Calculated properties

We ran r2SCAN+rVV10 on SiH2(NEt2)2 adsorbed on bare cubic TaN(100), distorted (molecularly adsorbed at 0.65 per nm²) (remark: the thin slab distorts; the surface is metastable, as it has a lower form) and found that its surface deformation energy is 0.49 eV, its deformation energy of the adsorbate is 2.45 eV, its interaction energy of adsorbate and substrate frozen in their adsorbed geometries is -5.93 eV and its ΔE_c,nl on adsorption (nonlocal dispersion term) is -1.12 eV.
We ran r2SCAN+rVV10 on the reaction [C2H5O]* + MoCl5 → Cl* + [C2H5O]MoCl4 at a full inhibitor layer of ethanol (bound by EtOH + OH* → C2H5O* + H2O; 5.9 per nm²) on amorphous HfO2 with 6.7 OH per 100 Å² of surface (1.19 nm² surface unit cell) (remark: not checked against measurements; one patch of a glass that a learned potential made) and found that its ΔE, separated reactants → adsorbed products is -1.45 eV and its net reaction energy with reactants and products at infinite separation is -0.57 eV.
We ran PBE0-D3(BJ)/SMD//B3LYP-D4 on the aqueous cleavage of the Al-O bond of [Al(OH)3-OSi(OH)3]⁻ (a cluster model of a silicate of Al) by HF2⁻ (3 further explicit waters, etchant at 1 mol/L, a path on which the metal first binds the new group) (remark: this method missed its lab check; continuum solvation is poor at so high a charge; the metal has fewer neighbors than in many solids, so may react far more easily than its film; the metal may hold too few waters; ωB97M-V's barriers on metals are below measured ones; forms with a further bridge, which can be much lower, were left out) and found that its Gibbs free energy barrier at 25 °C (largest rise from the reactants or any preceding minimum) is 47.4 kJ mol⁻¹ and its base-10 logarithm of the per-bond Eyring rate in s⁻¹ at 25 °C and an etchant concentration of 1 mol L⁻¹ is 4.5.
We ran ωB97M-V//ωB97X-D3(BJ) on the gas-phase dissociative ionization e⁻ + BH2Me → BH2 + CH3⁺ + 2 e⁻ (remark: not checked against measurements) and found that its E_th (thermochemical, 0 K) is 14.31 eV.